amorphous SiO2 with 4.1 OH groups/nm², N atom (in a molecule with no bond to the surface; bonded to 2 C and Zr; accepting an H bond from O; one of 4 alike) of intact adsorbed Zr(NEtMe)4, 0.69 nm⁻² coverage by r2SCAN+rVV10 (remark: one small patch, and a learned potential made the glass; the surface is metastable, as it has a lower form; at best metastable, as a reacted form is lower) -> bond length N-C 1.46 Å, bond length N-Zr 2.11 Å, hydrogen-bond length from H to its acceptor (accepted from O) 1.71 Å, height above the adsorbate-free surface's top heavy atom 2.0 Å